Calculated properties

compound  space group  system  method  remark  workfunction [eV]
PtSTe  P21/m  (010) surface, 13.6 Å film  DFT-HSE06  -  5.1
MoReS3Se  P2/m  sheet, 3 layers  HSE06+D3(BJ)  doubtful  4.7
Zr2RhAu6  C2/m  (010) surface, 5.8 Å film  r2SCAN+SOC  -  4.6
Sc2AlN3  -  (100) thin film, approximately 11 Å thick, {211} in cubic notation, with indium replacing the outermost scandium  DFT-PBEsol  -  5.1
SnGeSSe(100)  Pmmn  9.9 Å slab  DFT-PBEsol  doubtful  4.2
Au5Cu  -  (100) film, about 10 Å thick, with Li for the outermost Au  WC  -  2.4
In2GaTe3  I4/mmm  (110) surface, 6.1 Å film  DFT-r2SCAN  -  4.5
Cu2SnCl6  -  neutral Sn vacancy defect in a sheet, 36-atom host supercell  DFT-PBEsol  -  6.2